[DFT-PBEsol] F6MgTi (space group Fm-3m, no. 225): softest optical mode frequency at q = 0 (negative if unstable) = 11.27 1/cm, mean electronic dielectric constant ε_∞ = 2.235, n_avg (long-wavelength limit, mean over directions) = 1.495, signed birefringence (n_ε − n_ω) = 0.000